Calculated properties

[DFT (r2SCAN)] amorphous In-Ga-Zn oxide (In:Ga:Zn = 2:3:1), O atom (bonded to 2 In and 1 Ga; 3.14 Å from the defect) at an O vacancy (charge +2; the missing O was bonded to 1 In and 2 Ga; nearest metals Ga at 2.0 Å, In at 2.0 Å, Ga at 3.0 Å, Ga at 3.1 Å and Ga at 3.5 Å) (remark: not checked against measurements; a learned potential made the glass; without the cell's charged background, about 0.2 eV higher per unit of positive charge; with the core hole its sign may differ): initial-state O 1s binding-energy shift (relative to its element's mean in the defect-free film) = -0.14 eV, initial-state O 1s binding-energy shift (relative to the same atom without the defect) = 0.23 eV
[DFT (r2SCAN)] amorphous In-Zn oxide (In:Zn = 2:1), O atom (bonded to 3 In; 3.70 Å from the defect) at an O vacancy holding two H (charge +2; as one H on metal and a hydroxyl; the missing O was bonded to 4 In; nearest metals In at 2.1 Å, In at 2.3 Å, In at 2.3 Å, In at 2.7 Å and Zn at 3.7 Å) (remark: not checked against measurements; a learned potential made the glass; without the cell's charged background, about 0.2 eV higher per unit of positive charge; with the core hole its sign may differ): initial-state O 1s binding-energy shift (relative to its element's mean in the defect-free film) = 0.11 eV, initial-state O 1s binding-energy shift (relative to the same atom without the defect) = 0.02 eV
[DFT (r2SCAN)] amorphous In-Ga-Zn-O (In:Ga:Zn = 3:2:1), O atom (bonded to 3 In and 1 Zn; 3.24 Å from the defect) at interstitial H (charge -1; as a hydroxyl; nearest metals Ga at 2.4 Å, Ga at 2.5 Å, Zn at 2.5 Å, In at 2.7 Å and In at 2.7 Å) (remark: not checked against measurements; a learned potential made the glass; it may ionize in a larger cell; metals trap two of the electrons, and in HSE06 such forms are almost never as stable as charge +1; without the cell's charged background, about 0.2 eV higher per unit of positive charge; with the core hole its sign may differ): initial-state O 1s binding-energy shift (relative to its element's mean in the defect-free film) = 0.03 eV, initial-state O 1s binding-energy shift (relative to the same atom without the defect) = -0.05 eV
[DFT (r2SCAN)] amorphous InGaZnO4 (cooled at 3 K/ps), O atom (bonded to 2 In and 2 Zn; 3.25 Å from the defect) at an O vacancy (charge +2; the missing O was bonded to 1 Ga and 2 Zn; nearest metals Zn at 2.1 Å, Ga at 2.1 Å, Zn at 2.9 Å, In at 2.9 Å and Ga at 3.1 Å) (remark: not checked against measurements; a learned potential made the glass; includes a lasting rearrangement of the glass; without the cell's charged background, about 0.2 eV higher per unit of positive charge; with the core hole its sign may differ): initial-state O 1s binding-energy shift (relative to its element's mean in the defect-free film) = 0.33 eV, initial-state O 1s binding-energy shift (relative to the same atom without the defect) = 0.03 eV
[DFT (r2SCAN)] amorphous ternary oxide containing indium and gallium in a mole ratio of 2 to 1, O atom (bonded to 4 In; 3.37 Å from the defect) at an O vacancy (charge +2; the missing O was bonded to 2 In and 1 Ga; nearest metals Ga at 2.0 Å, In at 2.3 Å, In at 2.6 Å, Ga at 2.9 Å and Ga at 3.7 Å) (remark: not checked against measurements; a learned potential made the glass; without the cell's charged background, about 0.2 eV higher per unit of positive charge; with the core hole its sign may differ): initial-state O 1s binding-energy shift (relative to its element's mean in the defect-free film) = 0.47 eV, initial-state O 1s binding-energy shift (relative to the same atom without the defect) = 0.26 eV
[DFT (r2SCAN)] amorphous ternary oxide containing indium and zinc in a mole ratio of 1 to 5, O atom (bonded to 4 Zn; 3.16 Å from the defect) at an O vacancy (charge 0; the missing O was bonded to 4 Zn; nearest metals Zn at 1.6 Å, Zn at 1.7 Å, Zn at 1.8 Å, Zn at 2.0 Å and Zn at 3.4 Å) (remark: not checked against measurements; a learned potential made the glass; with the core hole its sign may differ): initial-state O 1s binding-energy shift (relative to its element's mean in the defect-free film) = 0.44 eV, initial-state O 1s binding-energy shift (relative to the same atom without the defect) = 0.25 eV
[DFT (r2SCAN)] amorphous ternary oxide containing gallium and zinc in a mole ratio of 2 to 1, O atom (bonded to 3 Ga; 3.28 Å from the defect) at interstitial H (charge -1; as a hydroxyl; nearest metals Zn at 2.4 Å, Ga at 2.4 Å, Ga at 2.4 Å, Zn at 2.5 Å and Ga at 2.6 Å) (remark: not checked against measurements; a learned potential made the glass; metals trap two of the electrons; includes a lasting rearrangement of the glass; without the cell's charged background, about 0.2 eV higher per unit of positive charge; with the core hole its sign may differ): initial-state O 1s binding-energy shift (relative to its element's mean in the defect-free film) = 0.46 eV, initial-state O 1s binding-energy shift (relative to the same atom without the defect) = -0.02 eV
[DFT (r2SCAN)] amorphous ternary oxide containing indium and zinc in a mole ratio of 5 to 1, O atom (bonded to 4 In; 2.78 Å from the defect) at an O vacancy (charge 0; the missing O was bonded to 3 In and 1 Zn; nearest metals In at 2.0 Å, In at 2.2 Å, In at 2.5 Å, Zn at 3.3 Å and In at 3.5 Å) (remark: not checked against measurements; a learned potential made the glass; it may ionize in a larger cell; with the core hole its sign may differ): initial-state O 1s binding-energy shift (relative to its element's mean in the defect-free film) = 0.16 eV, initial-state O 1s binding-energy shift (relative to the same atom without the defect) = 0.21 eV
[DFT (r2SCAN)] amorphous ternary oxide containing indium and gallium in a mole ratio of 1 to 5, O atom (bonded to 1 In and 2 Ga; 2.62 Å from the defect) at interstitial H (charge +1; as a hydroxyl; nearest metals Ga at 2.3 Å, Ga at 2.5 Å, Ga at 2.7 Å, In at 2.9 Å and In at 3.1 Å) (remark: not checked against measurements; a learned potential made the glass; without the cell's charged background, about 0.2 eV higher per unit of positive charge; with the core hole its sign may differ): initial-state O 1s binding-energy shift (relative to its element's mean in the defect-free film) = -0.20 eV, initial-state O 1s binding-energy shift (relative to the same atom without the defect) = 0.12 eV
[DFT (r2SCAN)] amorphous In-Ga-Zn-O (In:Ga:Zn = 5:1:6), O atom (bonded to 1 In and 2 Zn; to 1 In and 3 Zn without the defect; 2.79 Å from the defect) at an O vacancy (charge 0; the missing O was bonded to 2 In and 1 Ga; nearest metals In at 1.6 Å, Ga at 1.7 Å, In at 2.4 Å, Zn at 3.3 Å and In at 3.6 Å) (remark: not checked against measurements; a learned potential made the glass; it may ionize in a larger cell; with the core hole its sign may differ): initial-state O 1s binding-energy shift (relative to its element's mean in the defect-free film) = -0.36 eV, initial-state O 1s binding-energy shift (relative to the same atom without the defect) = -0.24 eV
[DFT (r2SCAN)] amorphous In-Ga-Zn-O (In:Ga:Zn = 4:1:1), O atom (bonded to 1 In and 2 Ga; to 1 In and 3 Ga without the defect; 3.85 Å from the defect) at interstitial H (charge -1; as a hydroxyl; nearest metals In at 2.6 Å, In at 2.6 Å, In at 2.7 Å, Ga at 3.1 Å and In at 3.1 Å) (remark: not checked against measurements; a learned potential made the glass; metals trap two of the electrons, and in HSE06 such forms are almost never as stable as charge +1; includes a lasting rearrangement of the glass; without the cell's charged background, about 0.2 eV higher per unit of positive charge; with the core hole its sign may differ): initial-state O 1s binding-energy shift (relative to its element's mean in the defect-free film) = 0.35 eV, initial-state O 1s binding-energy shift (relative to the same atom without the defect) = -0.45 eV
[DFT (r2SCAN)] amorphous ternary oxide containing gallium and zinc in a mole ratio of 1 to 1, O atom (bonded to 1 Ga and 2 Zn; 2.05 Å from the defect) at interstitial H (charge -1; as a hydroxyl; nearest metals Zn at 2.4 Å, Zn at 2.5 Å, Ga at 2.6 Å, Ga at 2.8 Å and Zn at 3.0 Å) (remark: not checked against measurements; a learned potential made the glass; metals trap two of the electrons; includes a lasting rearrangement of the glass; without the cell's charged background, about 0.2 eV higher per unit of positive charge; with the core hole its sign may differ): initial-state O 1s binding-energy shift (relative to its element's mean in the defect-free film) = -0.61 eV, initial-state O 1s binding-energy shift (relative to the same atom without the defect) = -0.27 eV